{"compound": "orthorhombic TiNiB4", "space_group": "Cmmm", "method": "DFT (r2SCAN)", "formation energy from the elements [eV per atom]": -0.48}
{"compound": "trigonal Ge3Ga3Sb3SeS2", "space_group": "P31m", "method": "PBEsol+D3(BJ)", "remark": "doubtful: it relaxed to a cell whose proportions differ from the given one's by over 8%", "formation energy from the elements [eV per atom]": -0.21}
{"compound": "rhombohedral SbAl2B2As5", "space_group": "R3m", "method": "DFT (r2SCAN)", "formation energy from the elements [eV per atom]": 0.06}
{"compound": "full-Heusler Ba2AuSb", "method": "RPA@r2SCAN", "formation energy from the elements [eV per atom]": -1.08}
{"compound": "tetragonal AuPdSn", "space_group": "P4/nmm", "method": "hybrid DFT (HSE06)", "formation energy from the elements [eV per atom]": -0.39}
{"compound": "rhombohedral AgLaTe2", "space_group": "R-3m", "method": "DFT (PBEsol)", "formation energy from the elements [eV per atom]": -0.88}
{"compound": "CaHN", "space_group": "Pnma", "method": "PET-MAD-S 1.6 (machine-learned potential)", "formation energy from the elements [eV per atom]": -0.92}
{"compound": "tetragonal BaAl2AgSi", "space_group": "I4mm", "method": "DFT (r2SCAN)", "formation energy from the elements [eV per atom]": -0.33}